DFT results

Crystal; Symmetry; Case; Theory; Remark; Highest-frequency Γ mode without LO–TO splitting [cm⁻¹]
Al2CO; P-4m2; -; MACE-MPA-0 (machine-learned potential); without LO-TO splitting; 774
TiPt2Al; Fm-3m; -; r²SCAN; without LO-TO splitting; 272
TiMnF6; R-3; -; GGA-PBEsol; without LO-TO splitting; 595
LaSc2Ga3; P4/mmm; -1.6% biaxial strain in the (001) plane; PET-OMAD-S (machine-learned potential); without LO-TO splitting; 213
Mg2SrAs2; I4/mmm; -; PET-MAD-S 1.6 (machine-learned potential); without LO-TO splitting; 325
SnNbS2Se2; P-6m2; -; BEEF-vdW; without LO-TO splitting; 351
Al3Ga2Sb2As3; Cm; -1% biaxial strain in the (001) plane; r²SCAN; without LO-TO splitting; 361
InGa2NSb2; Imm2; -; PET-MAD-S 1.6 (machine-learned potential); without LO-TO splitting; 587